DFT results

Au2InSn2Sb (R3m), neutral Sb vacancy, 24-atom cell, from the pure elements
functional: DFT (r2SCAN)
E_form: 0.12 eV

Mn3 O8 Te1 (P2), neutral missing oxygen atom (site 4 of 4), relative to the pure elements, supercell of 24 atoms
functional: r2SCAN+rVV10
remark: doubtful: it includes the strain energy of another functional's geometry
E_form: 3.15 eV

Al4 N8 Sc3 Y1 (Cm), neutral missing aluminum atom (site 4 of 4), relative to the pure elements, supercell of 48 atoms
functional: DFT (r2SCAN)
E_form: 7.71 eV

Ag1 Au1 Pd2 Sn4 (P2/m), neutral gold-on-tin antisite (next to 1 Ag, 2 Au and 3 Pd), relative to the pure elements, supercell of 32 atoms
functional: hybrid DFT (HSE06)
remark: doubtful: it includes the strain energy of another functional's geometry
E_form: 0.98 eV

MnCo5Al4 (P4/mmm), neutral Co vacancy (site 1 of 3), 40-atom cell, from the pure elements
functional: DFT (r2SCAN)
E_form: 1.45 eV

Ir1 Mo2 Rh5 (Amm2), neutral rhodium-on-iridium antisite, relative to the pure elements, supercell of 32 atoms
functional: DFT (PBEsol)
E_form: 0.15 eV

Ta2Ru5Co (P4/mmm), neutral Ru vacancy (next to 8 Ru and 4 Ta), 32-atom cell, from the pure elements
functional: MACE-MPA-0 (machine-learned potential)
E_form: 2.44 eV

Ni5 Pd1 Se8 (I4̄m2), neutral missing selenium atom (next to 4 Ni), relative to the pure elements, supercell of 28 atoms
functional: DFT (r2SCAN)
E_form: 1.78 eV

Ge6 Pd3 Pt5 Si2 (Pm), neutral missing platinum atom (next to 4 Ge, 2 Pd, 2 Pt and 2 Si), relative to the pure elements, supercell of 32 atoms
functional: DFT (PBEsol)
E_form: 1.44 eV

Al2 B3 Ga3 P8 (P222), neutral boron-on-aluminum antisite, relative to the pure elements, supercell of 32 atoms
functional: DFT (PBEsol)
E_form: 0.71 eV

Sc₂Te₃ (scandium sesquitelluride) (P1̄), neutral copper in an interstitial position, supercell size: 30 atoms, chemical potential limit: Te-rich
functional: SCAN+rVV10
remark: doubtful: it includes the strain energy of another functional's geometry
E_form: 0.69 eV

La1 Pt4 Zn1 (F4̄3m), neutral nitrogen in an interstitial position, relative to the pure elements, supercell of 24 atoms
functional: optB88-vdW
remark: doubtful: it includes the strain energy of another functional's geometry
E_form: 1.94 eV

Al1 As2 In3 P2 (C2), neutral missing aluminum atom, relative to the pure elements, supercell of 32 atoms
functional: DFT (r2SCAN)
E_form: 4.77 eV

Pt5 S1 Se9 (P3m1), neutral missing selenium atom (site 1 of 9), relative to the pure elements, supercell of 45 atoms
functional: r2SCAN+D3(BJ)
E_form: 2.01 eV

Ag1 In3 La2 (P3m1), neutral indium-on-silver antisite, relative to the pure elements, supercell of 36 atoms
functional: BEEF-vdW
remark: doubtful: it includes the strain energy of another functional's geometry
E_form: -0.02 eV

Pt8Cu (I4/mmm), neutral Cu-on-Pt antisite (next to 2 Cu and 10 Pt), 27-atom cell, Pt-rich
functional: DFT (r2SCAN)
E_form: 0.21 eV

Ge10 Si1 Sn1 (Cm), neutral missing germanium atom (site 4 of 10), relative to the pure elements, supercell of 36 atoms
functional: hybrid DFT (HSE06)
remark: doubtful: it includes the strain energy of another functional's geometry
E_form: 2.97 eV

Ag1 Sc2 Zr2 (I4/mmm), neutral scandium-on-zirconium antisite, relative to the pure elements, supercell of 25 atoms
functional: DFT (r2SCAN)
E_form: 0.06 eV

In2GaSe3 (C2/m), neutral In vacancy (next to 1 In and 3 Se), 36-atom cell, from the pure elements
functional: rVV10
E_form: 2.75 eV

Al4 Cu1 Ru3 (P4/mmm), neutral oxygen in an interstitial position, relative to the pure elements, supercell of 32 atoms
functional: DFT (r2SCAN)
E_form: -1.03 eV

Al2 Pd7 Sr3 (C2/m), neutral missing strontium atom (16-fold site), relative to the pure elements, supercell of 36 atoms
functional: hybrid DFT (HSE06)
remark: doubtful: it includes the strain energy of another functional's geometry
E_form: 1.55 eV

Al1 Co2 Zr2 (P4/mbm), neutral aluminum-on-zirconium antisite, relative to the pure elements, supercell of 30 atoms
functional: r2SCAN+rVV10
remark: doubtful: it includes the strain energy of another functional's geometry
E_form: 0.85 eV

Cd3 Mg3 S5 Te1 (Cm), neutral missing sulfur atom (site 5 of 5), relative to the pure elements, supercell of 36 atoms
functional: DFT (r2SCAN)
E_form: 3.77 eV

Al1 As6 In5 (P1̄), neutral missing indium atom (site 3 of 3), relative to the pure elements, supercell of 36 atoms
functional: hybrid DFT (HSE06)
remark: doubtful: it includes the strain energy of another functional's geometry
E_form: 1.12 eV

Al4 Hf1 Ta1 (F4̄3m), neutral missing hafnium atom, relative to the pure elements, supercell of 48 atoms
functional: hybrid DFT (HSE06)
remark: doubtful: it includes the strain energy of another functional's geometry
E_form: 2.71 eV

Al1 C2 N2 Nb3 (P3m1), neutral missing nitrogen atom (next to 3 Al and 1 Nb), relative to the pure elements, supercell of 32 atoms
functional: PET-OMAD-S (machine-learned potential)
E_form: 3.57 eV

Al1 Ga2 N3 (P4̄m2), neutral missing nitrogen atom (site 2 of 3), relative to the pure elements, supercell of 48 atoms
functional: DFT (PBEsol)
E_form: 4.54 eV

Ta3W (R-3m), neutral Ta vacancy, 32-atom cell, W-rich
functional: hybrid DFT (HSE06)
remark: doubtful: it includes the strain energy of another functional's geometry
E_form: 3.51 eV

C1 Co1 La1 (P4₂/mmc), neutral missing cobalt atom, relative to the pure elements, supercell of 24 atoms
functional: SevenNet-0 (machine-learned potential)
E_form: 1.68 eV

Cs2ZrCl6 (Fm-3m), neutral Cs vacancy, 36-atom cell, from the pure elements
functional: DFT (PBEsol)
E_form: 5.64 eV

HfTa2Si2 (P4/mbm), neutral Hf vacancy, 30-atom cell, from the pure elements
functional: SCAN+rVV10
remark: doubtful: it includes the strain energy of another functional's geometry
E_form: 3.82 eV

Cd4S3Se (Pm), neutral Cd interstitial, 32-atom cell, from the pure elements
functional: hybrid DFT (HSE06)
remark: doubtful: it includes the strain energy of another functional's geometry
E_form: 2.49 eV